DFT results

Task: estimate the PBE+D3(BJ) result for monoclinic ordered Hf0.5Zr0.5Cl4 in P2 (+2% biaxial strain in the (100) plane).
Answer: longest Cl–X distance (X = first-shell neighbor) 2.681 Å and ε⊥ (normal to the (100) plane) -0.957 %